Task: estimate the r²SCAN+U result for Ba3Fe2PdO9 (P-3m1).
Answer: shear modulus 83.0 GPa, Young's modulus E 208 GPa, Poisson ratio 0.25, density 6.73 g cm⁻³, bulk modulus under hydrostatic loading 140 GPa and A^U 0.26

Q: What does r2SCAN give for orthorhombic Mn-Co-Zn compound MnCo₃Zn (Cmcm)?
A: The shear modulus is 79.9 GPa, the Young's modulus E is 206 GPa, the Poisson ratio is 0.29, the density is 8.45 g cm⁻³, the bulk modulus under hydrostatic loading is 160 GPa and the A^U is 2.9.

Task: estimate the r2SCAN result for Hf3NiPt2GaAl2 (Amm2).
Answer: shear modulus 85.5 GPa, Young's modulus E 220 GPa, Poisson ratio 0.29, density 12.2 g cm⁻³, bulk modulus under hydrostatic loading 171 GPa and A^U 0.44

Task: estimate the r2SCAN result for CrMn5Fe2 (I4/mmm).
Answer: shear modulus 71.0 GPa, Young's modulus E 175 GPa, Poisson ratio 0.23, density 6.88 g cm⁻³, bulk modulus under hydrostatic loading 108 GPa and A^U 1.2

Task: estimate the r2SCAN result for rhombohedral Ba-Mg-Au compound BaMg₁₂Au₆ (R-3m).
Answer: shear modulus 18.7 GPa, Young's modulus E 49.3 GPa, Poisson ratio 0.32, density 6.28 g cm⁻³, bulk modulus under hydrostatic loading 45.1 GPa and A^U 1.1

Task: estimate the r2SCAN result for tetragonal La-Y-Co-Sn compound La₂YCoSn (P4/mmm).
Answer: shear modulus 36.4 GPa, Young's modulus E 90.4 GPa, Poisson ratio 0.24, density 6.39 g cm⁻³, bulk modulus under hydrostatic loading 57.9 GPa and A^U 0.05

Q: What does r²SCAN+U give for Mg30MnTiO32 (P4/mmm)?
A: The shear modulus is 119 GPa, the Young's modulus E is 289 GPa, the Poisson ratio is 0.21, the density is 3.70 g cm⁻³, the bulk modulus under hydrostatic loading is 166 GPa and the A^U is 0.36.

Task: estimate the r²SCAN+U result for monoclinic silver zinc manganese oxide Ag₂ZnMnO₄ (P2/m).
Answer: shear modulus 40.4 GPa, Young's modulus E 111 GPa, Poisson ratio 0.37, density 6.90 g cm⁻³, bulk modulus under hydrostatic loading 140 GPa and A^U 6.1

Task: estimate the r2SCAN result for Ca5Ta4O15 (P-3c1).
Answer: shear modulus 73.4 GPa, Young's modulus E 190 GPa, Poisson ratio 0.29, density 6.39 g cm⁻³, bulk modulus under hydrostatic loading 153 GPa and A^U 0.11

Task: estimate the r2SCAN result for NbPd2 (I4/mmm).
Answer: shear modulus 49.8 GPa, Young's modulus E 138 GPa, Poisson ratio 0.39, density 10.6 g cm⁻³, bulk modulus under hydrostatic loading 208 GPa and A^U 12

Task: estimate the r²SCAN+rVV10 result for monoclinic tantalum tungsten telluride TaWTe₄ (Cm).
Answer: shear modulus 22.5 GPa, Young's modulus E 58.3 GPa, Poisson ratio 0.30, density 9.27 g cm⁻³, bulk modulus under hydrostatic loading 39.1 GPa and A^U 8.1

Q: What does r2SCAN give for cubic Ta-Co-Rh compound TaCo₄Rh (F-43m)?
A: The shear modulus is 76.9 GPa, the Young's modulus E is 208 GPa, the Poisson ratio is 0.35, the density is 11.7 g cm⁻³, the bulk modulus under hydrostatic loading is 231 GPa and the A^U is 0.01.

Task: estimate the r2SCAN result for Dy3FeGaSe7 (P63).
Answer: shear modulus 28.0 GPa, Young's modulus E 72.1 GPa, Poisson ratio 0.29, density 6.91 g cm⁻³, bulk modulus under hydrostatic loading 56.7 GPa and A^U 0.00

Q: What does r²SCAN+rVV10 give for triclinic C₁₆H₁₆O₁₄U (P-1)?
A: The shear modulus is 10.7 GPa, the Young's modulus E is 27.7 GPa, the Poisson ratio is 0.30, the density is 2.56 g cm⁻³, the bulk modulus under hydrostatic loading is 18.0 GPa and the A^U is 6.4.

Q: What does r²SCAN+U+rVV10 give for orthorhombic Tl₂MnF₅·H₂O (Cmcm)?
A: The shear modulus is 14.2 GPa, the Young's modulus E is 37.6 GPa, the Poisson ratio is 0.32, the density is 6.33 g cm⁻³, the bulk modulus under hydrostatic loading is 32.8 GPa and the A^U is 1.6.

Q: What does r2SCAN give for orthorhombic iron aluminum silicide Fe₃Al₂Si₄ (Cmcm)?
A: The shear modulus is 125 GPa, the Young's modulus E is 307 GPa, the Poisson ratio is 0.23, the density is 5.06 g cm⁻³, the bulk modulus under hydrostatic loading is 190 GPa and the A^U is 0.10.

Q: What does r²SCAN+rVV10 give for orthorhombic barium zinc sulfide BaZnS₂ (Pnma)?
A: The shear modulus is 27.8 GPa, the Young's modulus E is 71.5 GPa, the Poisson ratio is 0.29, the density is 4.53 g cm⁻³, the bulk modulus under hydrostatic loading is 54.1 GPa and the A^U is 0.96.

Task: estimate the r2SCAN result for Ba3ZnSb2O9 (P-3m1).
Answer: shear modulus 77.2 GPa, Young's modulus E 196 GPa, Poisson ratio 0.27, density 6.99 g cm⁻³, bulk modulus under hydrostatic loading 140 GPa and A^U 0.52

Q: What does r2SCAN give for epsilon-Au₃In?
A: The shear modulus is 18.5 GPa, the Young's modulus E is 52.9 GPa, the Poisson ratio is 0.43, the density is 15.9 g cm⁻³, the bulk modulus under hydrostatic loading is 123 GPa and the A^U is 1.2.

Task: estimate the r²SCAN+U result for monoclinic manganese palladium fluoride MnPd₂F₈ (C2/c).
Answer: shear modulus 14.2 GPa, Young's modulus E 36.9 GPa, Poisson ratio 0.29, density 4.57 g cm⁻³, bulk modulus under hydrostatic loading 18.2 GPa and A^U 5.8

Task: estimate the r2SCAN result for FeCo5Ga4 (P4/mmm).
Answer: shear modulus 96.2 GPa, Young's modulus E 246 GPa, Poisson ratio 0.28, density 8.98 g cm⁻³, bulk modulus under hydrostatic loading 186 GPa and A^U 0.68

Task: estimate the r2SCAN result for orthorhombic hafnium cobalt silicide Hf₃Co₂Si₃ (Cmcm).
Answer: shear modulus 112 GPa, Young's modulus E 278 GPa, Poisson ratio 0.24, density 10.2 g cm⁻³, bulk modulus under hydrostatic loading 178 GPa and A^U 0.21

Task: estimate the r2SCAN result for tetragonal barium scandium germanide BaScGe (P4/nmm).
Answer: shear modulus 18.3 GPa, Young's modulus E 47.2 GPa, Poisson ratio 0.29, density 4.75 g cm⁻³, bulk modulus under hydrostatic loading 38.0 GPa and A^U 1.4

Q: What does r2SCAN give for orthorhombic MgH₄C₄O₆ (I222)?
A: The shear modulus is 30.0 GPa, the Young's modulus E is 74.7 GPa, the Poisson ratio is 0.25, the density is 2.16 g cm⁻³, the bulk modulus under hydrostatic loading is 46.5 GPa and the A^U is 0.44.